crystal, symmetry, case, method, remark, result
trigonal Ga₆P₂AsSb₃, P3m1, -, GGA-PBEsol, -, isotropic shear modulus μ (Hill approximation) 36.59 GPa; VRH Young's modulus 91.54 GPa; elastic tensor component C11 113.9 GPa; elastic tensor component C12 38.53 GPa; elastic tensor component C13 27.15 GPa; elastic tensor component C33 138.6 GPa
monoclinic Ir₁₀NbZr, C2/m, -, r²SCAN, -, volume 14.9 Å^3/atom
Nb3Co4Ag, P3m1, -, GGA-PBEsol, -, calculated density 9.244 g/cm^3; avg. NN distance r_NN 2.534 Å; cell length a 2.715 Å; lattice constant c 17.51 Å; average Nb-site bond length (12 nearest neighbors) 2.788 Å
tetragonal Sc₂Sr₂O₅, P4/mmm, under biaxial strain of -0.75% in the (100) plane, DD-r2SCANH, -, calculated band gap 4.53 eV
tetragonal Cr₂GdGe₂, I4/mmm, -, GGA-PBEsol, without LO-TO splitting, highest Γ-point phonon frequency 290 cm-1
monoclinic Ni₃Co₄Ir, C2/m, -, r²SCAN, -, total magnetic moment per atom 1.25 μB/atom
orthorhombic Pt₃Hf₂, Cmcm, -, r²SCAN, -, E_f -1.21 eV atom⁻¹
hexagonal SnZr₂, P6₃/mmc, in the Ti₂Sn lattice, AM05, -, calculated band gap 0.00 eV